Calculated properties

Task: estimate the DFT (r2SCAN) result for interstitial H at the coincidence interface of Si-terminated NiSi2(111) with Si-terminated 3C-SiC(111) (most stable interstitial site that displaces no host atom, one solute atom per 1.13 nm², matched at 9:13 surface cells, rotated by 13.9°, SiC strained by 2.9% and 2.9%) (remark: not checked against measurements; an idealized interface, with no sites tried inside the SiC).
Answer: segregation energy from an interstitial site in bulk NiSi2 (negative if bound) -1.31 eV

Task: estimate the RPBE result for interstitial N at the coincidence interface of Si-terminated NiSi2(111) with O-terminated α-quartz SiO2(0001) (1 solute per 0.88 nm², 7:4 surface unit cell match, twist angle 19.1°, SiO2 strain 2.4% and 2.4%) (remark: not checked against measurements; an idealized interface, with no sites tried inside the SiO2; the partner has distorted).
Answer: segregation energy from an interstitial site in bulk NiSi2 (negative if bound) (most stable site) -2.33 eV

Q: What does DFT-PBEsol give for interstitial F at the Σ3 (111)[1-10] STGB in fluorite NiSi2 (A = 0.88 nm² per solute) (remark: not checked against measurements)?
A: The segregation energy from an interstitial site in bulk NiSi2 (negative if bound) (most stable site) is -1.25 eV.